Simulation summary

1. ScZrP2 in P4/nmm: r2SCAN+rVV10 net magnetic moment μ 0.00 μ_B/atom
2. NiTcAsO₇ in P-3, No. 147: r2SCAN+U+rVV10 net magnetic moment μ 0.00 μ_B/atom
3. Zr₉SiTe₁₅ in P3m1, No. 156: r²SCAN net magnetic moment μ 0.00 μ_B/atom
4. LaHo₃(OH)₁₂ in P-6, No. 174: r²SCAN (remark: 4f moments left out) net magnetic moment μ 0.00 μ_B/atom